{"compound": "amorphous InGaZnO4 quenched at 270 K/ps", "system": "O atom (bonded to 2 In and 2 Zn; 3.75 Å from the defect) at an O vacancy (charge +2; the missing O was bonded to 2 In and 2 Zn; nearest metals Zn at 1.6 Å, Zn at 1.9 Å, In at 2.5 Å, In at 2.6 Å and Ga at 3.0 Å)", "method": "r²SCAN", "remark": "such values missed their lab check; a learned potential made the glass; includes a lasting rearrangement of the glass", "nuclear quadrupole coupling constant C_Q of ¹⁷O [MHz]": 3.56, "η (EFG)": 0.83}